Simulation summary

[ωB97X-D3(BJ)] the transition state of the gas-phase ligand exchange Ti(CH3)2Cp2 + Zn(C2H5)2 → Ti(C2H5)(CH3)Cp2 + Zn(C2H5)(CH3), singlet path: Zn-C distance (forming bond) = 2.11 Å, Zn-C Mayer bond order (forming bond) = 0.62